{"formula": "the aqueous cleavage of the Si-O bond of Si(OH)3-OGe(OH)3 (a cluster model of SiGe's oxide) by HO2⁻ (keeping its O-O bond)", "case": "3 further explicit waters, etchant at 1 mol/L, associative path", "xc": "r2SCAN-D4/SMD//B3LYP-D4", "remark": "this method missed its lab check", "ΔG‡(25 °C, largest rise from reactants or any earlier minimum) [kJ/mol]": 54.9, "log10 k (Eyring, per bond, k in s⁻¹, 25 °C, 1 M etchant)": 3.2}
{"formula": "oxidative attack of Br2 on the In–Sb bond of the In(OH)2(H2O)–SbH2 cluster model of InSb in water", "case": "with 3 extra explicit solvent waters and 1 molar etchant, an alternative (concerted oxidation) to the lowest-lying pathway found", "xc": "LC-ωPBE-D3(BJ)/SMD//B3LYP-D4", "remark": "this method missed its lab check; the metal has fewer neighbors than in many solids, so may react far more easily than its film; the metal may hold too few waters; ωB97M-V's barriers on metals are below measured ones", "ΔG‡(25 °C, largest rise from reactants or any earlier minimum) [kJ/mol]": 30.9}
{"formula": "HO2⁻-mediated cleavage of the Si-N bond of the silicon nitride cluster model Si(NH2)2F-N(SiH3)2 in water, the O-O bond of HO2⁻ staying intact", "case": "with 3 extra explicit water molecules and 1 M etchant, via an associative route", "xc": "PBE0-D3(BJ)/SMD//B3LYP-D4", "remark": "this method missed its lab check; probably overstates the barrier, as another protonated group would leave first; ωB97M-V's Si-N barriers are far below those from measured etch rates", "ΔG‡(25 °C, largest rise from reactants or any earlier minimum) [kJ/mol]": 73.8, "log10 k (Eyring, per bond, k in s⁻¹, 25 °C, 1 M etchant)": -0.1}
{"formula": "the aqueous cleavage of the Si-N bond of Si(NH2)(OH)2-NH2 (a cluster model of silicon nitride) by HO2⁻ (keeping its O-O bond)", "case": "3 further explicit waters, etchant at 1 mol/L, associative path", "xc": "PBE0-D3(BJ)/SMD//B3LYP-D4", "remark": "this method missed its lab check; ωB97M-V's Si-N barriers are far below those from measured etch rates", "ΔG‡(25 °C, largest rise from reactants or any earlier minimum) [kJ/mol]": 33.1, "log10 k (Eyring, per bond, k in s⁻¹, 25 °C, 1 M etchant)": 7.0}
{"formula": "cleavage of the Si(OH)2-Si back bond (the Si-Si bond) by water with H3PO4 as helper on an edge of a ten-atom Si cluster capped with H, representing a Si(100) face, in aqueous solution", "case": "microsolvated by 3 extra waters, 1 mol/L etchant, associative route, not the most favorable path found", "xc": "r2SCAN-D4/SMD//B3LYP-D4", "remark": "this method missed its lab check", "ΔG‡(25 °C, largest rise from reactants or any earlier minimum) [kJ/mol]": 83.2}
{"formula": "silicon–carbon bond cleavage by HF under aqueous conditions for SiC or SiCO modeled as the cluster SiF3-CH2Si(OH)3", "case": "with 3 extra explicit water molecules and 1 M etchant, via an associative route", "xc": "r2SCAN-D4/SMD//B3LYP-D4", "remark": "this method missed its lab check", "ΔG‡(25 °C, largest rise from reactants or any earlier minimum) [kJ/mol]": 118.0, "log10 k (Eyring, per bond, k in s⁻¹, 25 °C, 1 M etchant)": -7.9}
{"formula": "scission of the Si-N bond of Si(NH2)2(OH)-NHSiH3 (a Si3N4 model cluster) by OH⁻ in aqueous solution", "case": "microsolvated by 2 extra waters, 1 mol/L etchant, associative route, not the most favorable path found", "xc": "PBE0-D3(BJ)/SMD//B3LYP-D4", "remark": "this method missed its lab check; ωB97M-V's Si-N barriers are far below those from measured etch rates", "ΔG‡(25 °C, largest rise from reactants or any earlier minimum) [kJ/mol]": 67.7}
{"formula": "wet-chemical oxidation of the Si-Ge bond of the SiGe model cluster SiH(GeH3)(OH)-GeH3 by AcOOH with HF in water", "case": "3 additional explicit waters, 1 M preassociated etchant, alternative (not the lowest) path, multistep oxidation", "xc": "LC-ωPBE-D3(BJ)/SMD//B3LYP-D4", "remark": "this method missed its lab check; ωB97M-V's barriers for Ge and SiGe are far above those from measured etch rates", "ΔG‡(25 °C, largest rise from reactants or any earlier minimum) [kJ/mol]": 102.9}
{"formula": "aqueous-phase oxidation of the Ge-Ge bond of Ge(GeH3)2(OH)-GeH3 (Ge cluster model) by PAA + HF", "case": "extra explicit H2O: 3, etchant: 1 M and preassociated, oxidation: multistep", "xc": "LC-ωPBE-D3(BJ)/SMD//B3LYP-D4", "remark": "this method missed its lab check; ωB97M-V's barriers for Ge and SiGe are far above those from measured etch rates", "ΔG‡(25 °C, largest rise from reactants or any earlier minimum) [kJ/mol]": 123.0, "base-10 logarithm of the per-bond Eyring rate in s⁻¹ at 25 °C and a pre-associated etchant concentration of 1 mol L⁻¹": -8.8}
{"formula": "the aqueous cleavage of the Si-C bond of Si(OH)2F-CH3 (a cluster model of a low-k organosilicate) by OH⁻ with N(CH3)4⁺", "case": "3 further explicit waters, etchant at 1 mol/L, its parts already together, associative path", "xc": "r2SCAN-D4/SMD//B3LYP-D4", "remark": "this method missed its lab check; B3LYP-D4 and ωB97M-V disagree, so the saddle may be misplaced", "ΔG‡(25 °C, largest rise from reactants or any earlier minimum) [kJ/mol]": 127.7, "base-10 logarithm of the per-bond Eyring rate in s⁻¹ at 25 °C and a pre-associated etchant concentration of 1 mol L⁻¹": -9.6}
{"formula": "breaking of the In-P bond in a cluster model of InP, In(OH)2(H2O)-PH2, on reaction with OH⁻ in the aqueous phase", "case": "6 explicit H2O added, c(etchant) = 1 mol/L, alternative path other than the lowest found, hydrolysis", "xc": "ωB97M-V/C-PCM//B3LYP-D4", "remark": "this method missed its lab check; the metal has fewer neighbors than in many solids, so may react far more easily than its film; the metal may hold too few waters; ωB97M-V's barriers on metals are below measured ones", "ΔG‡(25 °C, largest rise from reactants or any earlier minimum) [kJ/mol]": 118.0}
{"formula": "NH3-assisted hydrolysis of the Si–H bond of the silicon cluster model Si(SiH3)2(OH)-H in aqueous solution", "case": "with 3 extra explicit water molecules and 1 M etchant, via an associative route", "xc": "r2SCAN-D4/SMD//B3LYP-D4", "remark": "this method missed its lab check; rough, as its top isn't a saddle", "ΔG‡(25 °C, largest rise from reactants or any earlier minimum) [kJ/mol]": 58.7, "log10 k (Eyring, per bond, k in s⁻¹, 25 °C, 1 M etchant)": 2.5}
{"formula": "Ge-H bond cleavage of cluster GeH2(SiH3)-H (SiGe model) by HF2⁻(aq) with NH4⁺(aq)", "case": "3 extra explicit H2O, [preassociated etchant] = 1 M, direct route, no adduct", "xc": "LC-ωPBE-D3(BJ)/SMD//B3LYP-D4", "remark": "this method missed its lab check; ωB97M-V's barriers for Ge and SiGe are far above those from measured etch rates", "ΔG‡(25 °C, largest rise from reactants or any earlier minimum) [kJ/mol]": 135.4, "base-10 logarithm of the per-bond Eyring rate in s⁻¹ at 25 °C and a pre-associated etchant concentration of 1 mol L⁻¹": -10.9}
{"formula": "cleavage of the Si–O bond of Si(OH)3-OH by F⁻ in water", "case": "microsolvated by 4 extra waters, 1 mol/L etchant, associative route, not the most favorable path found", "xc": "DLPNO-CCSD(T)/CBS//B3LYP-D4 plus ωB97M-V/SMD solvation", "remark": "this method missed its lab check", "ΔG‡(25 °C, largest rise from reactants or any earlier minimum) [kJ/mol]": 79.0}
{"formula": "neutral Si–N hydrolysis of Si(NH2)2(OH)-NHSiH3 (Si3N4 cluster model) in water", "case": "1 further explicit water, in pure water, associative path", "xc": "ωB97M-V/C-PCM//B3LYP-D4", "remark": "this method missed its lab check; ωB97M-V's Si-N barriers are far below those from measured etch rates", "ΔG‡(25 °C, largest rise from reactants or any earlier minimum) [kJ/mol]": 80.7, "lg(k/s⁻¹) per bond from Eyring theory in pure H2O at 25 °C": -1.3}
{"formula": "wet-chemical oxidation of SiGeSn by aqueous H2O2 as modeled at the Si-Si bond of the Si(SiH3)(SnH3)(OH)-SiH3 cluster", "case": "1 M etchant, +3 explicit H2O, multi-step oxidation", "xc": "LC-ωPBE-D3(BJ)/SMD//B3LYP-D4", "remark": "this method missed its lab check", "ΔG‡(25 °C, largest rise from reactants or any earlier minimum) [kJ/mol]": 137.8, "log10 k (Eyring, per bond, k in s⁻¹, 25 °C, 1 M etchant)": -11.3}